Q: What does GGA-PBEsol give for MgZrZn (No. 129)?
A: The K0 is 70 GPa.

Task: estimate the rVV10 result for Sr2MnI6 (No. 162).
Answer: K0 16 GPa

Q: What does SG4 give for Cd3Hg2SeTe4 (I-4m2)?
A: The K0 is 43 GPa.

Q: What does GGA-PBEsol give for LiCu3TiTe4 (No. 215)?
A: The K0 is 44 GPa.

Q: What does GGA-PBEsol give for BaCu2Sn2 (No. 12)?
A: The K0 is 53 GPa.

Task: estimate the GGA-PBEsol result for Li3HfZr2Se6 (No. 162).
Answer: K0 58 GPa

Task: estimate the PET-MAD-S 1.6 (machine-learned potential) result for ZrScInAl (No. 139).
Answer: K0 80 GPa

Q: What does HSE give for OsCuAl (No. 129)?
A: The K0 is 192 GPa.

Task: estimate the GGA-PBEsol result for CoPt7Ge2 (No. 8).
Answer: K0 208 GPa

Task: estimate the r²SCAN result for AgCuAl2S4 (No. 121).
Answer: K0 81 GPa

Q: What does GGA-PBEsol give for MnRe2FeB4 (No. 6)?
A: The K0 is 329 GPa.

Task: estimate the SevenNet-0 (machine-learned potential) result for TaTi3CN3 (No. 187).
Answer: K0 221 GPa

Task: estimate the r²SCAN result for PtCu3 (No. 221).
Answer: K0 191 GPa

Q: What does MACE-MPA-0 (machine-learned potential) give for Rb2AsCl5 (No. 107)?
A: The K0 is 10 GPa.

Task: estimate the MACE-MPA-0 (machine-learned potential) result for Sc5SbP4 (Immm).
Answer: K0 89 GPa

Task: estimate the r²SCAN result for CdAlAsS (No. 160).
Answer: K0 68 GPa